Simulation summary

tetragonal Ca<sub>2</sub>Pd<sub>3</sub>AgAs<sub>4</sub> (space group P-4m2) by r²SCAN → density of states within about 0.4 eV of the Fermi level 0.339 states/eV per atom
monoclinic Zr<sub>8</sub>PdPt<sub>7</sub>Sn<sub>2</sub>Ge<sub>2</sub>Si<sub>4</sub> (space group Cm) by r2SCAN0 → energy of mixing from Zr4Pt4SnGeSi2 and Zr4Pd4SnGeSi2 in the Pm structure 2.166 meV/atom
GeSe, two-dimensional crystal by HSE → calculated widest gap near the Fermi level 3.013 eV, calculated gap between filled and empty levels 3.013 eV
(010)-oriented monoclinic Sc<sub>4</sub>BBrCl<sub>4</sub> surface (space group C2/m), slab thickness = 5.3 Å by vdW-DF3-opt2 → density of states within about 0.2 eV of the Fermi level 0.767 states/eV per atom
orthorhombic InAl<sub>3</sub>As<sub>3</sub>Sb (space group Amm2), neutral Al<sub>As</sub> defect (next to 3 Al and 1 In), cell size N<sub>atoms</sub> = 32 by OFR2 → calculated widest gap near the Fermi level 0.210 eV, calculated gap between filled and empty levels 0.000 eV
trigonal InMnGaF<sub>6</sub> (space group P312), neutral F<sub>i</sub> defect, cell size N<sub>atoms</sub> = 27 by HSE → calculated widest gap near the Fermi level 4.334 eV, calculated gap between filled and empty levels 0.088 eV, net spin moment of the cell 14 μB, largest spin moment on one atom 4.392 μB
rhombohedral RbMg<sub>4</sub>Sb<sub>3</sub> (space group R-3m), In<sub>Mg</sub> defect (4-fold site), 1 out of 16 by GGA-PBEsol → substitution energy 1.08 eV
Na2CdPbO4 (space group P2/m), Al substituting for Pb, 1 in 4 by r²SCAN → net spin moment of the cell 1 μB, largest spin moment on one atom 0.232 μB